Computed values

Compound	Space group	System	Method	Remark	Result
Al₃Ni₂La	P6/mmm	neutral Al vacancy (V_Al), 36-atom cell	hybrid DFT (HSE06)	-	near-Fermi-level density of states (DOS, window half-width ≈ 0.4 eV) 0.488 states/eV per atom
Sc2HfIr9	P4/mmm	-	r2SCAN+D3(BJ)	-	near-Fermi-level density of states (DOS, window half-width ≈ 0.4 eV) 0.833 states/eV per atom
Ir13AuRh2	Pmma	middle pair	hybrid DFT (HSE06)	-	near-Fermi-level density of states (DOS, window half-width ≈ 0.4 eV) 0.668 states/eV per atom
Zn₄ZrHf	F4̄3m	Al atom occupying a Zn lattice site (Al_Zn), 1 in 16	OFR2	-	near-Fermi-level density of states (DOS, window half-width ≈ 0.4 eV) 0.930 states/eV per atom
Th2N2Se	P-3m1	(11-20) surface, 4.0 Å film	HISS	-	valence band maximum below the vacuum level 4.9 eV
Ni₂CoMn(100) surface	I4/mmm	5.2 Å film	hybrid DFT (HSE06)	-	magnetic moment 1.9 μB per atom
CuCoCa₂N₂	Pmmm	neutral Co vacancy (V_Co), 24-atom cell, from the pure elements	DFT (r2SCAN)	doubtful	energy of formation 1.5 eV
NbTeI3	P2/c	sheet, 1 layer	r2SCAN+D3(BJ)	-	cleaving energy 0.3 J m⁻²
YPtZnAl2	I4mm	neutral Al-on-Pt antisite, 25-atom cell, from the pure elements	PET-OMat-S (machine-learned potential)	-	energy of formation 2.0 eV
Mo₄Se₅Te₃	Cm	-	DFT (LDA)	-	computed largest eigenvalue gap in the neighborhood of the Fermi level 0.661 eV; computed HOMO-LUMO gap 0.661 eV
NbIrZn	P-62m	-	r2SCAN+SOC	-	near-Fermi-level density of states (DOS, window half-width ≈ 0.4 eV) 0.678 states/eV per atom
Rb2PdF3Cl	Amm2	(110) surface, 8.9 Å film	DFT (r2SCAN)	-	surface energy σ 0.3 J m⁻²
NiYB₄	I4/mmm	neutral Ni vacancy (V_Ni), 24-atom cell	hybrid DFT (HSE06)	-	near-Fermi-level density of states (DOS, window half-width ≈ 0.4 eV) 0.189 states/eV per atom
ZrLa₂MgO₆	P2₁/c	Hf atom occupying a Zr lattice site (Hf_Zr), 1 in 4	PET-OMat-S (machine-learned potential)	-	substitution energy E_sub -0.5 eV
C11b PdTi₂(101) surface	-	8.8 Å film	AM05	-	work function Φ 2.7 eV
Al₈Mo₂Nb	C2/m	-	SevenNet-0 (machine-learned potential)	without LO-TO splitting	top zone-centre optical mode 289 cm-1
InAu₂Sb	Pm	-	TM	doubtful: it includes the strain energy of another functional's geometry	AuSb–AuIn mixing energy (P21/m endmembers as reference) 19.69 meV/atom
Ag₈Pt	I4/mmm	-	DFT (PBEsol)	-	cell volume per atom 16 Å³ per atom
Pd₂TeSe₂S(100) surface	P2₁	18.3 Å film	rev-vdW-DF2	doubtful: it includes the strain energy of another functional's geometry	surface energy σ 0.6 J m⁻²
RePtFe2	C2/m	-	MS-PBEl	not the ground state; doubtful: it includes the strain energy of another functional's geometry	formation energy per atom 0.0 eV per atom
Mo₂TiGe₆	C222	-	DFT (r2SCAN)	-	a-axis lattice constant 4.894 Å; lattice parameter b 8.429 Å; cell length c 6.662 Å
alpha-CV₂	-	-	HSEsol	-	near-Fermi-level density of states (DOS, window half-width ≈ 0.4 eV) 0.366 states/eV per atom
AlCrTiC	P6̄m2	-	DFT (PBEsol)	-	formation energy per atom -0.5 eV per atom
PdRhFe(100) surface	P4/nmm	5.4 Å film	DFT (PBEsol)	doubtful: the cells may differ in a second way, such as a distortion that only some of them made, so their differences needn't come from the stated change	surface energy σ 2.4 J m⁻²
A15 V3Pd	Pm-3n	Au substituting for Pd, 1 in 8	hybrid DFT (HSE06)	doubtful: it includes the strain energy of another functional's geometry	substitution energy E_sub 0.6 eV
BiInMg₁₄	P6̄m2	Ca atom occupying a Mg lattice site (Ca_Mg) (next to 1 Bi, 1 In and 10 Mg), 1 in 42	optB88-vdW	doubtful: it includes the strain energy of another functional's geometry	substitution energy E_sub -0.6 eV
BeCdSe2	Pmc21	-	hybrid DFT (HSE06)	-	computed largest eigenvalue gap in the neighborhood of the Fermi level 2.498 eV; computed HOMO-LUMO gap 2.498 eV
GaInAuCa(010) surface	Cmc2₁	10.5 Å film	DFT (PBEsol)	-	work function Φ 3.3 eV
Nb₅Se₄	I4/m	Ca atom occupying a Nb lattice site (Ca_Nb) (12-fold site), 1 in 15	r2SCAN+rVV10	-	near-Fermi-level density of states (DOS, window half-width ≈ 0.4 eV) 0.512 states/eV per atom
Ni₃Mg(0001) surface	P6₃/mmc	8.2 Å film	DFT (r2SCAN)	-	near-Fermi-level density of states (DOS, window half-width ≈ 0.2 eV) 0.806 states/eV per atom; spin polarization near EF -63.70 %; maximum local spin moment 0.606 Bohr magnetons; orbital contribution to the magnetic moment of the most magnetic element 0.040 Bohr magnetons
AlV₈Nb₃	P3m1	neutral antisite Al on the Nb sublattice (Al_Nb) (next to 4 Nb and 12 V), 36-atom cell, from the pure elements	DFT (r2SCAN)	-	energy of formation 0.3 eV
BiSnAuPd(112̄0) surface	P3m1	8.6 Å film	BLYP	doubtful: it includes the strain energy of another functional's geometry	surface energy σ 0.5 J m⁻²